Ba2Pd (P42/mnm) was studied in r²SCAN, where its bulk elastic modulus equals 20 GPa.
Bi4F2OSr8 (I4/mmm) was studied in r2SCAN+rVV10, where its bulk elastic modulus equals 43 GPa.
Within r²SCAN, CoNi4Si10 (I4/m) is found to have a bulk elastic modulus of 173 GPa.
FMg3N3Nb (Pm-3m) was studied in r²SCAN, where its bulk elastic modulus equals 196 GPa.
Within r²SCAN, AlP (Iba2) is found to have a bulk elastic modulus of 84 GPa. Experimentally, AlP (F-43m) has a bulk modulus of 95 GPa.
Within r²SCAN, Ta9Nb4O10 (P4/mmm) is found to have a bulk elastic modulus of 258 GPa.
Within r²SCAN, InLuN2 (P3m1) is found to have a bulk elastic modulus of 148 GPa.
CuLi2S4V (P222) was studied in r²SCAN, where its bulk elastic modulus equals 20 GPa.
Ag4Ba4K2Li2Po3Te9 (Pmm2) was studied in GGA-PBEsol, where its bulk elastic modulus equals 33 GPa.
N2SrZr (R-3m) was studied in r²SCAN, where its bulk elastic modulus equals 162 GPa.
MgCrP2O7 (P-1) was studied in r2SCAN+U, where its bulk elastic modulus equals 118 GPa.
MnTe2 (P-3m1) was studied in r²SCAN, where its bulk elastic modulus equals 28 GPa. Measurements on MnTe2 (pyrite, Pa-3) find a bulk modulus of 32.4 GPa.